N12-SX gives MgIrP (space group #189) a DOS within ~0.4 eV of E$_{F}$ of 0.151 states/eV per atom.
r2SCAN predicts that the (110) face of Ta$_{3}$Ru$_{2}$Al (space group #123) (6.3 Å thick film) has a γ$_{surf}$ of 2.30 J m-2.